monoclinic HfO₂(001) slab supported on non-crystalline SiO₂, Hf atom (bonded to 5 O at 1.89 to 2.25 Å and 1 H at 2.01 Å; bonded to the added H; 1.2 Å into the monoclinic HfO2 from the interface) at interstitial H (charge -1; 0.4 Å into the monoclinic HfO2 from the interface) in a stack | PBEsol ΔSCF on HSE06 geometries (remark: atoms' shifts narrowly missed their lab check; one small model of the interface; the frozen core made Hf's shifts 21% too large in test molecules) | core-level Hf 4f binding-energy shift (relative to the same atom without the defect) -0.57 eV | initial-state part of the Hf 4f shift (relative to the same atom without the defect) -0.46 eV | final-state (screening) part of the Hf 4f shift (relative to the same atom without the defect) -0.11 eV
Hf₀.₅Zr₀.₅O₂ on SiO₂/Si(001), Hf atom (bonded to 5 O at 2.00 to 2.11 Å; 2.1 Å from the defect's centre; 3.8 Å into the amorphous Hf0.5Zr0.5O2 from the SiO2/Hf0.5Zr0.5O2 interface nearest the channel's lower face) at an O vacancy (charge 0; 2.8 Å into the amorphous Hf0.5Zr0.5O2 from the SiO2/Hf0.5Zr0.5O2 interface nearest the channel's lower face) in a stack | r2SCAN ΔSCF on HSE06 geometries (remark: atoms' shifts narrowly missed their lab check; one small model of the interface; without the defect, a final state kept from drawing electrons into an empty level; a final state kept from drawing electrons into an empty level; the frozen core made Hf's shifts 21% too large in test molecules) | core-level Hf 4f binding-energy shift (relative to the same atom without the defect) -0.38 eV
baddeleyite-type HfO₂, N_O–Liᵢ center, charge 0, on the O site with 4 Hf at 2.14 to 2.25 Å, atom: Hf with 6 O at 2.10 to 2.28 Å, 1 N at 2.14 Å and 1 Li at 2.40 Å, 2.1 Å from the defect | r2SCAN ΔSCF (remark: such values missed their lab check, which had only other elements; the frozen core may make Hf's shifts 10 to 20% too large) | core-level Hf 4f binding-energy shift (relative to the perfect crystal) -0.44 eV | initial-state part of the Hf 4f shift (relative to the perfect crystal) -0.30 eV | final-state (screening) part of the Hf 4f shift (relative to the perfect crystal) -0.14 eV
wurtzite AlN (space group P63mc), Be on Al's site next to Hf on Al's site, charge 0, atom: Hf with 5 N at 2.00 to 2.77 Å, part of the defect | PBEsol ΔSCF on r2SCAN geometries (remark: such values missed their lab check, which had only other elements; the frozen core may make Hf's shifts 10 to 20% too large) | core-level Hf 4f binding-energy shift (relative to Hf on Al's site at charge +1) -0.61 eV